Computed values

Q: What does r²SCAN with independent particles and HSE06's gap, where absorption reaches 1 per μm give for In1 Li1 P2 S1 Sn1 (No. 29) (gap: HSE06, wavelength: 589, thickness: 500)?
A: The photon energy at which absorption reaches 1 per μm is 2.28 eV.

Q: What does PBEsol give for the (102) facet of Fe2 Ni1 (No. 139)?
A: The surface energy is 2.78 J/m².

Q: What does r²SCAN+U+rVV10 give for Bi1 O6 V3 (No. 57)?
A: The volume is 11.2 Å³ per atom.

Task: estimate the AFQMC on the volume (with the RPA's size correction) result for Fr2 Te1 (No. 194).
Answer: bulk modulus by AFQMC 14 GPa, volume by AFQMC 49.36 Å³ per atom and correction by AFQMC to the volume -0.5 %

Task: estimate the r2SCAN result for VCrZn (P4/nmm).
Answer: largest atomic moment 2.76 μB, magnetisation 0.00 T and size of the spin polarisation at Fermi level 0.00 %

Q: What does r2SCAN give for Cr1 Ga5 Ti2 (No. 123)?
A: The formation energy is -0.35 eV per atom.

Task: estimate the r²SCAN+rVV10 result for C1 Te1 Ti3 (No. 74).
Answer: formation energy -0.68 eV per atom

Task: estimate the r²SCAN+rVV10 result for La2 N1 P1 Se4 (No. 4).
Answer: volume 23.4 Å³ per atom